According to HSE06 on r²SCAN geometries, an O atom (neighbours Zn at 1.96 Å (which has 4 O), In at 2.08 Å (5 O), In at 2.11 Å (5 O); 2.92 Å from the defect) at an O vacancy (charge +1; the missing O was bonded to 3 In; nearest metals In at 1.5 Å, In at 1.9 Å, In at 3.4 Å, Zn at 3.5 Å and In at 3.5 Å) in amorphous In-Zn mixed oxide with a molar In-to-Zn ratio of 2:1 (remark: not checked against measurements; a learned potential made the glass; it may ionize in a larger cell; this form is never the stable one in HSE06) has an isotropic ¹⁷O hyperfine coupling of -22.1 MHz, a principal ¹⁷O hyperfine value (smallest in size) of -15.6 MHz, a principal ¹⁷O hyperfine value (middle in size) of -15.8 MHz and a principal ¹⁷O hyperfine value (largest in size) of -34.8 MHz. According to HSE06, a Ga(N) center in gallium nitride (spin magnetic moments of 2 and 3 μB in charge states +2 and +1, respectively) has a transition level above valence band (+2/+1) of 1.21 eV and a transition level below conduction band (+2/+1) of 2.01 eV. At the r²SCAN level, an O atom (bonded to 1 In, 1 Ga and 1 Zn; 3.52 Å from the defect) at interstitial H (charge -1; as a hydroxyl; nearest metals Zn at 2.6 Å, Zn at 2.7 Å, In at 2.7 Å, In at 2.9 Å and Zn at 3.4 Å) in amorphous InGaZnO4 (remark: such values missed their lab check; a learned potential made the glass; it may ionize in a larger cell; metals trap two of the electrons, and in HSE06 such forms are almost never as stable as charge +1) shows a quadrupole coupling C_Q of ¹⁷O of 4.67 MHz and a field-gradient asymmetry η of 0.70. According to r²SCAN+rVV10 on rescaled r²SCAN geometries, interstitial N in CuAl2 (space group I4/mcm) (under 1 bar of N2, if no compound forms) (remark: not checked against measurements; beyond the dilute limit, so only a formal value) has a log10 of the solubility in N atoms per host atom (100 °C) of 15.9, a log10 of the solubility in N atoms per host atom (400 °C) of 6.6 and a log10 of the solubility in N atoms per host atom (800 °C) of 2.3. According to r²SCAN-D4//ωB97X-D3(BJ), the gas-phase dissociative ionization e⁻ + Si(O)HMe → Si(O)H⁺ (rearranged) + CH3 + 2 e⁻ (remark: not checked against measurements) has a thermochemical threshold energy at 0 K of 9.94 eV. According to r²SCAN ΔSCF on r²SCAN+rVV10 geometries, a Hf atom (bonded to 4 N, and to 3 Co of the surface) of intact adsorbed Hf(NEtMe)4 on CoSi2(111) (bare, Si-Co-Si termination) (areal coverage of 0.91 per square nanometer) (remark: its lab check passed, but had no case like this; its calibration, in a metal, may not carry over; less sure for a transition metal in a compound) has a core-level Hf 4f7/2 binding energy (from the Fermi level, calibrated to one measured line) of 15.86 eV. At the HSE06 level, wurtzite-type AlN with zinc substituted on 12.5% and zirconium on 12.5% of the cation sites (stress-free, Al36Zn6Zr6N48 SQS supercell, one configuration) (remark: this method missed its lab check) shows a calculated band gap (counting any defect levels) of 2.95 eV. At the r²SCAN + dilute-defect thermodynamics level, a v(Mo) center in Al8Mo3 (space group C2/m, #12) (Mo 2a site, β = 101°) (remark: not checked against measurements) shows an effective formation energy at low temperature (stoichiometric crystal) of 1.83 eV. According to ωB97M-V//ωB97X-D3(BJ), the gas-phase dissociative ionization e⁻ + SnH2(NMe2) → SnH(NMe2)⁺ + H + 2 e⁻ (remark: not checked against measurements) has a thermochemical threshold energy at 0 K of 9.22 eV. According to rev-vdW-DF2//r²SCAN+rVV10, the reaction In(NMe2)* + 2 F* → In vacancy + InF2(NMe2)(g) at a top In atom (originally bonded to 6 F) on InF3 (01-12) (1.17 nm² surface cell) (remark: not checked against measurements) has a desorption energy of the etch product of 4.41 eV. According to optB88-vdW//r²SCAN+rVV10, the reaction [C6H5N]H* + Hf(OtBu)4 → [C6H5N]Hf(OtBu)3* + tBuOH (Hf(OtBu)4 = tetrakis(tert-butoxo)hafnium) at a full inhibitor layer of aniline (bound by aniline + OH* → C6H6N* + H2O; 4.2 per nm²) on a-HfO2 (6.7 OH/nm²) (1.19 nm² supercell) (remark: not checked against measurements; from a constrained structure, not a true saddle; one patch of a glass that a learned potential made; the products lie above the transition state) has a transition-state energy (relative to the separated reactants) of 1.54 eV. At the r²SCAN+rVV10 level, the band of the antisymmetric N-C stretch of CH3 bonded to N (mixed with the rock of CH3 bonded to N; skeletal bend at Ru bonded to N and 9 Ru; one mode per cell) at the reacting site before the step NMe2* + H* → HNMe2 (earlier: HNMe2 dissociates at a bond to H) on uncovered (0001) face of ruthenium (cell area 1.0 nm²) shows a mean length of the stretching bonds of 1.463 Å, a Cartesian force constant between the bond's two atoms (along the bond) of 18.4 eV/Å² and a share of the named motion in the band of 37 %.